Simulation summary

At the RPBE level, a single nickel adatom at an A-type step, with its square microfacet, on Ag(111) (remark: the same calculation in r2SCAN+rVV10 missed its lab check on barriers; functionals disagree on its spin) shows an Ea for hopping on the upper terrace of 0.062 eV, an Ea for hopping along the step foot of 0.440 eV, a step-descent barrier by hopping, from the upper step edge of 0.479 eV, an excess energy of the hop-down transition state over the terrace-hop transition state of 0.394 eV, a descent saddle-point energy for the exchange mechanism, relative to the upper-edge adsorption site of 0.139 eV and an Ehrlich–Schwoebel barrier for exchange (step-descent saddle energy minus terrace saddle energy) of 0.055 eV.
At the r²SCAN+rVV10 level, a single Nb atom adsorbed at a close-packed step of Ir(100) (remark: this method missed its lab check on barriers) shows an Ea for hopping on the upper terrace of 1.262 eV, an Ea for hopping along the step foot of 0.971 eV, a step-descent barrier by hopping, from the upper step edge of 1.992 eV, an excess energy of the hop-down transition state over the terrace-hop transition state of 1.003 eV, a descent saddle-point energy for the exchange mechanism, relative to the upper-edge adsorption site of 1.266 eV and an Ehrlich–Schwoebel barrier for exchange (step-descent saddle energy minus terrace saddle energy) of 0.277 eV.
At the r²SCAN+rVV10 level, a single Zn atom adsorbed at a close-packed step of V(110) (remark: this method missed its lab check on barriers; the program warned about an electronic state) shows an Ea for hopping on the upper terrace of 0.180 eV, a step-descent barrier by hopping, from the upper step edge of 0.740 eV, an excess energy of the hop-down transition state over the terrace-hop transition state of 0.706 eV, a descent saddle-point energy for the exchange mechanism, relative to the upper-edge adsorption site of 0.452 eV and an Ehrlich–Schwoebel barrier for exchange (step-descent saddle energy minus terrace saddle energy) of 0.418 eV.
According to RPBE, a single Pt adatom at a triangular-microfacet step edge (B step) on the (111) face of Au (remark: the same calculation in r2SCAN+rVV10 missed its lab check on barriers; the adatom is metastable, as it's lower once it enters or rearranges the surface) has an Ea for hopping on the upper terrace of 0.132 eV, an Ea for hopping along the step foot of 0.507 eV, a step-descent barrier by hopping, from the upper step edge of 0.649 eV, an excess energy of the hop-down transition state over the terrace-hop transition state of 0.299 eV, a descent saddle-point energy for the exchange mechanism, relative to the upper-edge adsorption site of 0.195 eV and an Ehrlich–Schwoebel barrier for exchange (step-descent saddle energy minus terrace saddle energy) of -0.155 eV.